| Compound | Space group | Case | Theory | Remark | Result |
|---|---|---|---|---|---|
| Y₄AsBiSb₂ | Cmmm, #65 | - | LAK | doubtful: it includes the strain energy of another functional's geometry | mixing energy relative to Y₄AsSb₃ and Y₄AsBi₃ in the Cmmm structure -7.696 meV/atom |
| P₄Se₃ | Pnma, #62 | - | r2SCAN+D3(BJ) | - | D_calc 3.231 g/cm^3; average nearest-neighbour interatomic distance 2.240 Å; length of lattice vector a 9.351 Å; lattice parameter b 7.676 Å; c 10.33 Å; mean bond length between the P site and its 3 nearest neighbours 2.241 Å |
| HgPbSTe | Pmm2, #25 | - | DFT-HSE06 | - | computed VBM–CBM gap 1.20 eV |
| Cd5S2Se2Te | R3m | - | PET-MAD-S 1.6 (machine-learned potential) | - | E_f -0.62 eV per atom |
| MgZn2Te3 | Imm2 | - | DFT-HSE06 | - | average volume per atom 30.6 A^3/atom |
| IrSrSi | P4/nmm, #129 | - | DFT-HSE06 | - | C33 25.24 GPa; C44 23.67 GPa; ν (Hill average) 0.164; longitudinal wave velocity of the polycrystalline aggregate 3.647 km s⁻¹; shear sound speed (polycrystalline) 2.312 km s⁻¹; θD from elastic constants 260.9 K |
| MgTe | R-3m | +1% biaxial strain in the (0001) plane, other dimensions held | r2SCAN+D3(BJ) | - | softest optical mode frequency at q = 0 (negative if unstable) 62.76 cm-1 |
| InHHfF₆ | P1, #1 | - | DFT-HSE06 | - | computed lowest direct bandgap 5.417 eV; modulus of rigidity (Hill average) 2.43 GPa; Hill Young's modulus EH 6.28 GPa; ν (Hill average) 0.291; longitudinal wave velocity of the polycrystalline aggregate 1.483 km s⁻¹; shear sound speed (polycrystalline) 0.805 km s⁻¹ |